{"compound": "BaGe3O9Sr2", "space_group": "P-1", "method": "r2SCAN", "vibrational free energy (50 K) [meV/atom]": 64, "vibrational free energy (100 K) [meV/atom]": 61, "vibrational free energy (200 K) [meV/atom]": 49, "vibrational free energy (298 K) [meV/atom]": 29, "vibrational free energy (600 K) [meV/atom]": -68, "vibrational free energy (1000 K) [meV/atom]": -253}
{"compound": "pyrite-type CdSe2", "space_group": "Pa-3", "method": "r2SCAN+rVV10", "vibrational free energy (50 K) [meV/atom]": 22, "vibrational free energy (100 K) [meV/atom]": 15, "vibrational free energy (200 K) [meV/atom]": -11, "vibrational free energy (298 K) [meV/atom]": -50, "vibrational free energy (600 K) [meV/atom]": -210, "vibrational free energy (1000 K) [meV/atom]": -483}